An O atom (bonded to 1 Ga and 2 Zn; 3.14 Å from the defect) at an O vacancy (charge +2; the missing O was bonded to 1 In, 1 Ga and 1 Zn; nearest metals Ga at 2.4 Å, In at 2.5 Å, Zn at 2.6 Å, Ga at 2.8 Å and Zn at 3.3 Å) in underdense amorphous InGaZnO4 of density 5.24 g/cm³ was studied in LAK on r²SCAN geometries (remark: such values missed their lab check; a learned potential made the glass), where its oxygen-17 quadrupolar coupling C_Q equals 4.65 MHz. An O atom (bonded to 3 In; 3.43 Å from the defect) at an O vacancy with one H 2.5 Å away (charge -1; as H on metal; the missing O was bonded to 4 In; the metals nearest to the vacant site are In at 1.9 Å, In at 2.0 Å, In at 2.0 Å, In at 2.4 Å and In at 3.7 Å) in amorphous In-Ga-Zn-O (In:Ga:Zn = 4:1:1) was studied in HSE06 on r²SCAN geometries (remark: such values missed their lab check; a learned potential made the glass; the structure isn't a minimum in HSE06; it may ionize in a larger cell; metals trap two of the electrons, and in HSE06 such forms are almost never as stable as charge +1; includes a lasting rearrangement of the glass), where its oxygen-17 quadrupolar coupling C_Q equals 6.58 MHz. the third intermediate in the aqueous cleavage of the Si-H bond of SiF3-H by NH2O⁻ (3 further explicit waters, etchant at 1 mol/L, associative path; at this point: adduct) was studied in ωB97M-V/SMD//B3LYP-D4, where its Wiberg bond order (WBO) of the silicon–hydrogen bond to the leaving group equals 0.76, its intrinsic atomic orbital partial charge on the central silicon atom equals 1.68 e and its IAO charge on the leaving H equals -0.32 e. Within LAK on r²SCAN geometries, an O atom (bonded to 3 Ga; 3.03 Å from the defect) at an O vacancy holding one H (charge +1; as H on metal; the missing O was bonded to 4 Ga; nearest metals Ga at 1.9 Å, Ga at 2.2 Å, Ga at 2.3 Å, Ga at 2.5 Å and Ga at 3.3 Å) in amorphous In-Ga oxide (In:Ga = 1:5) (remark: such values missed their lab check; a learned potential made the glass) is found to have an oxygen-17 quadrupolar coupling C_Q of 4.62 MHz. Within CCSD(T)//ωB97X-D3(BJ), the formation of Nb(GeH2F)F4 from NbF5 and GeH2 via gas-phase insertion (remark: the same calculation in ωB97M-V missed its lab check on activation energies; its basis overbinds saddles with such heavy atoms, so the barrier is probably too low) is found to have an enthalpy of the singlet transition state for step 2 of 2 relative to the separated reactants at 298 K of -69.0 kJ/mol. the reaction Hf(CH3O)(MeCp)2(CH3)* → Hf(CH3O)(MeCp)2* + CH3* on Si-terminated HfSi(210) (axes b < c < a) was studied in r²SCAN+rVV10//rev-vdW-DF2 (remark: this method puts whole depositions too far uphill), where its reaction energy with each species adsorbed separately equals -0.27 eV. The Al-Si pair (Al_{Ge}–Si_{Ge}) in alpha-quartz germanium dioxide (charge 0, spin 1/2, about C1 symmetry, nucleus: O with 1 Al at 1.72 Å and 1 Ge at 1.72 Å, 2.68 Å from the atom with the most spin) was studied in hybrid DFT (HSE06) (remark: HSE06, which gave the structure, may spread the hole too far), where its Fermi contact hyperfine coupling a_iso of ¹⁷O equals -14.9 MHz, its ¹⁷O anisotropic HFCC A_aniso (A∥ = A_iso + 2A_aniso) equals -19.7 MHz, its quadrupolar coupling constant χ of oxygen-17 equals -5.51 MHz, its electric field gradient asymmetry parameter equals 0.31, its Voronoi spin population of the atom equals 0.117 electrons and its PAW-sphere s spin population of the atom equals 0.003 electrons. Within DD-PBE0 on HSE06 geometries, Co on Ge's site in diamond-cubic Ge [Fd-3m] (at the measured lattice, charge -1, spin 1, about C3v symmetry, nucleus: Ge with 1 Co at 2.36 Å and 3 Ge at 2.43 to 2.47 Å, 2.36 Å from the atom with the most spin, mean of 3 alike) (remark: a mean over unlike nuclei or directions; sensitive to the k-mesh) is found to have a Voronoi spin population of the atom of 0.035 electrons. Within transition-state theory on RPBE with r²SCAN+rVV10's prefactor, a Nb adatom on Ag(100) (remark: the same calculation in r2SCAN+rVV10 missed its lab check on barriers; the prefactor is assumed, and may be tenfold off) is found to have an adatom-surface atom exchange rate per path at 25 °C of 3.5e+06 s⁻¹, an adatom-surface atom exchange rate per path at 100 °C of 5.4e+07 s⁻¹, an adatom-surface atom exchange rate per path at 250 °C of 1.2e+09 s⁻¹ and an adatom-surface atom exchange rate per path at 400 °C of 6.8e+09 s⁻¹. Within harmonic transition-state theory on optB88-vdW//rev-vdW-DF2, CHCCCH* dissociation to CHCCC* + H* on the RuAl(110) surface exposing both Al and Ru (remark: the same calculation in rev-vdW-DF2 missed its lab check on barriers) is found to have a log10(k_f/s⁻¹) at 200 °C of 4.7, a log10(k_f/s⁻¹) at 300 °C of 6.3, a log10(k_f/s⁻¹) at 400 °C of 7.3, a 300 °C reverse rate constant per site at unit coverages, log10(k/s⁻¹) of 6.6 and a log10 of the reaction probability per gas-surface collision at 300 °C of 0.0. A gain peak (mostly the symmetric B-H stretch of BH2 bonded to Ge and Si) in the infrared difference spectrum (after less before, reacting groups only, field normal to the surface, 20 cm-1 line width) of the step BH3(g) + H* → BH2* + H2(g) (at a surface Ge atom next to Si) on H-covered Si(001)-2×1 (2.4 nm² cell) was studied in r²SCAN+rVV10 (remark: not checked against measurements; the product may have lower forms), where its ΔI_IR gained per cell (equal-height single line) equals 3.7 km/mol. Within transition-state theory on HSE06-D3(BJ)//r²SCAN+rVV10 with a CCSD(T) cluster correction, the reaction O-MoCl4* + H2O2 → O-MoCl3(OOH)* + HCl (co-reactant's ligand exchange; following O-H* + MoCl5 → O-MoCl4* + HCl; the grafted Mo is bonded to one O of the surface) on α-cristobalite SiO2(101) with 4.9 single Si-OH groups per nm² (slab model with a 1.63 nm² lateral cell) (remark: r2SCAN+rVV10 missed its lab check on barriers; a lower path may exist; the products lie above the transition state; the saddle may be that of another motion) is found to have a log10 of the reaction rate per free site in s⁻¹ from the gas at 1 Torr and 200 °C of 2.2, a log10 of the reaction rate per free site in s⁻¹ from the gas at 1 Torr and 300 °C of 2.1, a log10 of the reaction rate per free site in s⁻¹ from the gas at 1 Torr and 400 °C of 2.0, a log10 of the rate constant in s⁻¹ from the adsorbed state at 100 °C of 2.0, a log10 of the rate constant in s⁻¹ from the adsorbed state at 200 °C of 4.5 and a log10 of the rate constant in s⁻¹ from the adsorbed state at 300 °C of 6.2.